First-principles data

CuAl2 (I4/mcm), S migration by the interstitial mechanism, in the slowest direction, within the (001) plane by r2SCAN+rVV10 + harmonic transition-state theory on rescaled r2SCAN geometries and vibrations (remark: not checked against measurements; most of the impurity would be trapped at vacancies, so a measured diffusivity would be lower) -> log10 of the diffusivity in m²/s (100 °C) -34.5, log10 of the diffusivity in m²/s (400 °C) -21.7, log10 of the diffusivity in m²/s (800 °C) -15.8, activation energy of diffusion (Arrhenius slope at 400 °C) 2.13 eV, log10 of the diffusion prefactor D0 in m²/s (400 °C) -5.8